DFT results

Mg4Pd2PtAu [R-3m] by DFT-r2SCAN → mean Bader charge on magnesium atoms 1.61 e, mean Bader charge on palladium atoms -1.28 e, mean Bader charge on platinum atoms -2.12 e, mean Bader charge on gold atoms -1.76 e
CaPd2Ga [R-3m] by DFT-r2SCAN → mean Bader charge on calcium atoms 1.41 e, mean Bader charge on palladium atoms -0.83 e, mean Bader charge on gallium atoms 0.25 e